PBEsol + Landauer transport gives the (110) bcc Mo/(111) fcc Cu junction incorporating 45.2 interfacial O atoms per nm² of contact area (stack given from the bottom upwards, 11:14 matched surface cells, coherency strain up to 1.7%, azimuthal misorientation 4° between successive crystals' close-packed rows) (remark: the same calculation in r2SCAN missed its lab check on sharp joins of pure metals; an idealized interface; its magnetic state is unsure; a lower structure may exist) a specific resistance, ↑ spin channel only of 32.8 fΩ m² and a RA_↓ of 27.5 fΩ m².